First-principles data

Compound & Case & Theory & Result \\
\hline
gas-phase proton-transfer reaction MoCl$_{4}$ + HBr → MoBrCl$_{3}$ + HCl & - & ωB97X-D3(BJ) & reacting Mo-Cl bond length in reactant 1 2.22 Å; MBO(Mo–Cl) for the reacting bond in the first reactant 1.12; Hirshfeld charge of Mo in the first reactant 0.61 e; second reactant's reacting H–Br bond length 1.42 Å; Mayer bond order of the second reactant's reacting hydrogen–bromine bond 0.99 \\
gaseous MoCl(NCMe)2⁺ & quintet, rearranged, cation of: bis(acetonitrile)chloromolybdenum & ωB97X-D3(BJ) & molybdenum–chlorine distance 2.272 Å; smallest Mo–N separation 2.087 Å \\